HSE06 predicts that the (010) surface plane of Bi3O6Sc (P2_1/c, no. 14) (thickness t = 9.2 Å) has a surface formation energy of 0.42 J/m^2. r2SCAN+D3(BJ) gives Bi2CaSn2 (R-3m, no. 166) a density of states within about 0.2 eV of the Fermi energy of 0.071 states/eV per atom. r²SCAN gives the (110) surface plane of Br3CsPd (C2/c, no. 15) (thickness t = 6.3 Å) a surface formation energy of 0.12 J/m^2. HSE06 gives a neutral O self-interstitial in beryllia (BeO) (Pm-3n, no. 223) (O-rich case, periodic cell with 48 atoms) a formation energy of 1.99 eV. PBEsol gives Sc5PdGa4 (P4/mmm) a density of states within about 0.2 eV of the Fermi energy of 0.434 states/eV per atom. EAM (force field) gives Ag2CoCu2 (I4/mmm, no. 139) (remark: without LO-TO splitting) a highest-frequency Γ mode without LO–TO splitting of 245 1/cm. r²SCAN predicts that a neutral W-on-Ta antisite (12-fold site) in Ta2NbW5 (Pmm2) (32-atom cell, from the pure elements) has a formation energy of -0.11 eV. OFR2 gives As substituting for Ge (site 4 of 8) in Ge8SiSn3 (P3m1, no. 156) (1 in every 24 substituted) (remark: doubtful: it includes the strain energy of another functional's geometry) a ΔE_sub of 0.10 eV. r²SCAN predicts that neutral antisite As on the S sublattice in AsLa8S3Te4 (R-3m, no. 166) (cell size N_atoms = 32) has a density of states within about 0.4 eV of the Fermi energy of 0.453 states/eV per atom. HSE06 gives the (110) surface plane of ordered PbS0.2Se0.8 (I4/m, no. 87) (thickness t = 13.6 Å) (remark: doubtful: it includes the strain energy of another functional's geometry) a surface formation energy of 0.24 J/m^2. MGGAC predicts that Ta substituting for Pd in L12 FePd3 (1 in every 24 substituted) has a largest local magnetic moment (spin contribution) of 3.518 Bohr magnetons. HSEsol predicts that the (100) surface plane of Al5As6In (C2, no. 5) (thickness t = 6.1 Å) has a calculated minimum direct band gap of 1.079 eV.